First-principles data

| Compound | Space group | Functional | Result |
|---|---|---|---|
| SrGa<sub>2</sub>Te<sub>4</sub> | I422 | r2SCAN+rVV10 | ρ<sub>calc</sub> 5.37 g/cm3; signed distance to the hull of all other phases (positive above) 11 meV atom⁻¹; atomization energy per atom 3.44 eV per atom |
| As<sub>2</sub>Te<sub>2</sub>S | R-3m | r2SCAN+rVV10 | cell volume per atom 25.7 A^3/atom |
| Mg2Cd2Te3Se | C2 | r2SCAN+rVV10 | ΔH<sub>f</sub> -0.84 eV per atom |
| ScSb<sub>5</sub>O<sub>14</sub> | P2<sub>1</sub> | HSE06 | calculated direct band gap 2.71 eV |
| CaZr20Nb6N27 | Fm-3m | r2SCAN | ρ<sub>calc</sub> 7.30 g/cm3; signed distance to the hull of all other phases (positive above) 56 meV atom⁻¹; atomization energy per atom 7.00 eV per atom; electronic density of states at the Fermi level N(E<sub>F</sub>) 0.30 per eV per atom |
| Hf<sub>5</sub>CuSn<sub>3</sub> | P6<sub>3</sub>/mcm | r2SCAN | modulus of rigidity (G) 68 GPa; modulus of elasticity 174 GPa |
| CaSnF<sub>6</sub> | P4<sub>2</sub>/mcm | r2SCAN+rVV10 | net magnetic moment μ 0.00 μ_B/atom |
| BaV(PO<sub>4</sub>)<sub>2</sub> | C2/m | r2SCAN+U, with HSE06's ε∞ | ε(0) 11.9 |